DFT results

Q: What does DFT-r2SCAN give for AlMn6Ge in Pm-3?
A: The largest spin moment within a sphere is 3.31 μB.

Task: estimate the r2SCAN+U result for Ca3LaFe4O12 in Pm.
Answer: largest spin moment within a sphere 3.70 μB and best other order less best altermagnet -47 meV per magnetic atom

Q: What does r2SCAN+U give for CoSr4SbO8 in Cmmm?
A: The largest spin moment within a sphere is 2.99 μB.

Q: What does DFT-r2SCAN give for CoFe3La2Si4 in P-4m2?
A: The largest spin moment within a sphere is 2.45 μB.

Task: estimate the r2SCAN+U result for CrGa2SbO8 in Cmmm.
Answer: largest spin moment within a sphere 1.12 μB

Task: estimate the DFT-r2SCAN result for Ag2YGdO4 in P-3m1.
Answer: largest spin moment within a sphere 6.85 μB

Q: What does r2SCAN+U give for CuAg6F12 in P-1?
A: The largest spin moment within a sphere is 0.82 μB.

Task: estimate the DFT-r2SCAN result for ZnCu6Mn in P-6m2.
Answer: largest spin moment within a sphere 3.94 μB

Q: What does DFT-r2SCAN give for GdCu4Al8 in I4/mmm?
A: The largest spin moment within a sphere is 7.14 μB.

Q: What does r2SCAN+U+rVV10 give for CoAgKBr5 in C2/c?
A: The largest spin moment within a sphere is 2.59 μB and the best other order less best altermagnet is -2.0 meV per magnetic atom.

Q: What does DFT-r2SCAN give for Al3Mn4V2C3 in C2/c?
A: The largest spin moment within a sphere is 2.45 μB, the mean spin splitting in the top 1 eV of filled states is 0.049 eV, the mean spin splitting in the bottom 1 eV of empty states is 0.050 eV and the best other order less best altermagnet is 2.9 meV per magnetic atom.

Task: estimate the DFT-r2SCAN result for Fe4NiIr2 in C2/c.
Answer: largest spin moment within a sphere 3.03 μB and best other order less best altermagnet -147 meV per magnetic atom

Q: What does DFT-r2SCAN give for Ga4Rh5Fe in P4/mmm?
A: The largest spin moment within a sphere is 3.40 μB.

Task: estimate the DFT-r2SCAN result for Ir3Rh2Co2 in C2/m.
Answer: largest spin moment within a sphere 1.93 μB

Task: estimate the r2SCAN+rVV10 result for W2CrSe4S2 in Pc.
Answer: largest spin moment within a sphere 1.94 μB

Task: estimate the DFT-r2SCAN result for Cm(CO3)F in P-62m.
Answer: largest spin moment within a sphere 6.42 μB